Simulation summary

compound & symmetry & theory & result \\
\hline
GdBe$_2$B$_4$O$_8$(BO$_3$) & Pna2$_1$ & DFT (r2SCAN) & mean Bader basin volume (Gd) 14.8 Å³; mean Bader basin volume (Be) 1.3 Å³; mean Bader basin volume (B) 1.5 Å³; mean Bader basin volume (O) 14.7 Å³ \\
YCoSi (yttrium cobalt silicide) & Pnma & DFT (r2SCAN) & largest spin moment within a sphere 1.09 μB; mean spin splitting in the top 1 eV of filled states 0.041 eV; mean spin splitting in the bottom 1 eV of empty states 0.060 eV; largest spin polarisation of a current 18 %; best other order less best altermagnet 0.9 meV per magnetic atom \\
WB2 & Pmmn & DFT (r2SCAN) & formation energy -0.35 eV per atom \\
Y$_4$AsS$_2$ & C2/m & DFT (r2SCAN) & field gradient Vzz (As) -5.33 ×10²¹ V/m²; field gradient's asymmetry (As) 0.87; quadrupole coupling size (As) 40.1 MHz; highest NQR line (As) 22.4 MHz; field gradient Vzz (S) -1.28 ×10²¹ V/m²; field gradient's asymmetry (S) 0.07 \\
LaMnCrO6 & P-31c & r²SCAN+U & mean Bader charge (La) 2.31 e; mean Bader charge (Mn) 2.03 e; mean Bader charge (Cr) 2.20 e; mean Bader charge (O) -1.09 e \\
AgReO$_4$ (silver(I) perrhenate) & I4$_1$/a & DFT (r2SCAN) & electron density of states mass 1.9 m_e; effective density of conduction states at 300 K 6.7e+19 per cm³; distance to the next conduction band 0.16 eV; hole mass 3.7 m_e; hole density of states mass 13 m_e; effective density of valence states at 300 K 1.1e+21 per cm³ \\
C$_9$H$_{13}$NO$_3$ & P$\bar{1}$ & r²SCAN+rVV10 shifted to the HSE06 gap & refractive index at 589 nm (at 52° from b) 1.61; refractive index at 589 nm (at 14° from a) 1.66; refractive index at 589 nm (at 39° from c) 1.72 \\
Ag$_3$SeF$_2$ & Immm & DFT (r2SCAN) & colour CIELAB (L*) 61; colour CIELAB (a*) 1; colour CIELAB (b*) 10; colour CIELAB (C*) 10 \\